DFT results

Crystal, Space group, Case, Method, Result
thortveitite-type In2Si2O7, -, "(010) facet, In-terminated, with 2 O beneath", r²SCAN, filled surface states above valence top 0.42 eV; empty surface states below conduction bottom 0.27 eV; tensile surface stress averaged over directions 1.4 N/m
kononovite (NaMg(SO4)F), -, "(130) facet, terminated by 2 O, with OF beneath", r²SCAN, filled surface states above valence top 0.80 eV; empty surface states below conduction bottom 0.48 eV; tensile surface stress averaged over directions 0.5 N/m
CaMnF6, R-3, "(01-12) facet, F-terminated, with 2 F beneath", r2SCAN+U, filled surface states above valence top 0.36 eV; tensile surface stress averaged over directions 0.2 N/m
trirutile Fe2TeO6, -, "(110) facet, terminated by 3 O, with Fe4Te2O6 beneath", r2SCAN+U, filled surface states above valence top 0.70 eV; empty surface states below conduction bottom 0.45 eV; tensile surface stress averaged over directions 0.8 N/m